Computed values

| crystal | system | functional | remark | result |
|---|---|---|---|---|
| an adlayer of AlCl on Co(0001) | 0.85 nm² cell | r2SCAN+rVV10//rev-vdW-DF2 | not checked against measurements; a forced packing, past saturation; its magnetic state may differ from rev-vdW-DF2's; the program warned about an electronic state | average adsorption energy per adsorbate at a coverage of 11.8 nm⁻² (negative if bound) -2.58 eV |
| adsorbed NH3 on the Si-terminated (112) surface of tetragonal MoSi2 | periodic surface cell of 1.24 square nanometres | optB88-vdW//rev-vdW-DF2 | not checked against measurements | average adsorption energy per adsorbate at a coverage of 0.8 nm⁻² (negative if bound) -0.91 eV; average adsorption energy per adsorbate at a coverage of 3.2 nm⁻² (negative if bound) -0.61 eV; average adsorption energy per adsorbate at a coverage of 4.8 nm⁻² (negative if bound) -0.48 eV |
| adlayer of iPr-dad on Ni/Si-terminated NiSi(111) | 1.54 nm² cell, iPr-dad: 1,4-diisopropyl-1,4-diazabutadiene | r2SCAN+rVV10//rev-vdW-DF2 | not checked against measurements; the surface itself rearranges; a forced packing, past saturation | average adsorption energy per adsorbate at a coverage of 3.2 nm⁻² (negative if bound) -0.23 eV |
| NO adsorbed on Ni(111) | periodic surface cell of 0.85 square nanometres | rev-vdW-DF2 | not checked against measurements; a forced packing, past saturation | average adsorption energy per adsorbate at a coverage of 16.5 nm⁻² (negative if bound) -1.82 eV |
| NO-covered Si-terminated NiSi2(111) | periodic surface cell of 1.15 square nanometres | r2SCAN+rVV10//rev-vdW-DF2 | not checked against measurements; the surface itself rearranges; lies above a mixture of thinner and denser layers in rev-vdW-DF2; may be too high, as it was run without spin | average adsorption energy per adsorbate at a coverage of 3.5 nm⁻² (negative if bound) -1.72 eV; average adsorption energy per adsorbate at a coverage of 5.2 nm⁻² (negative if bound) -1.98 eV |
| cycloocta-1,5-diene adlayer on Ru(0001) | 1.59 nm² cell, cod: 1,5-cyclooctadiene | rev-vdW-DF2 | not checked against measurements | average adsorption energy per adsorbate at a coverage of 0.6 nm⁻² (negative if bound) -2.42 eV; average adsorption energy per adsorbate at a coverage of 1.3 nm⁻² (negative if bound) -2.27 eV; average adsorption energy per adsorbate at a coverage of 1.9 nm⁻² (negative if bound) -2.17 eV; average adsorption energy per adsorbate at a coverage of 3.1 nm⁻² (negative if bound) -1.67 eV |
| an adlayer of C2H4 on Si-terminated MnP-type RhSi(011) (axes b < a < c) | 1.58 nm² cell | rev-vdW-DF2 | not checked against measurements; the surface itself rearranges; at best metastable in rev-vdW-DF2; a forced packing, past saturation | average adsorption energy per adsorbate at a coverage of 6.9 nm⁻² (negative if bound) -0.25 eV |
| cycloocta-1,5-diene adlayer on Cu(111) | 1.41 nm² cell, cod: 1,5-cyclooctadiene | RPBE//rev-vdW-DF2 | not checked against measurements | average adsorption energy per adsorbate at a coverage of 0.7 nm⁻² (negative if bound) 0.44 eV |